First-principles data

- amorphous Ga-Zn-O with Ga:Zn = 1:5, Zn atom (bonded to 4 O; 3.83 Å from the defect) at an O vacancy (charge +2; the missing O was bonded to 1 Ga and 2 Zn; nearest metals Zn at 2.2 Å, Zn at 2.3 Å, Ga at 2.7 Å, Ga at 3.1 Å and Zn at 3.3 Å): LAK on r2SCAN geometries (remark: such values missed their lab check; a learned potential made the glass; includes a lasting rearrangement of the glass) ⁶⁷Zn NMR quadrupolar coupling parameter C_Q 23.8 MHz
- amorphous In-Zn-O with In:Zn = 2:1, Zn atom (bonded to 4 O; 2.94 Å from the defect) at an O vacancy holding two H (charge 0; as two H on metals; the missing O was bonded to 1 In and 2 Zn; nearest metals Zn at 2.0 Å, In at 2.1 Å, Zn at 2.3 Å, In at 3.4 Å and In at 3.4 Å): r2SCAN (remark: such values missed their lab check; a learned potential made the glass) ⁶⁷Zn NMR quadrupolar coupling parameter C_Q 16.2 MHz, quadrupole asymmetry parameter η 0.35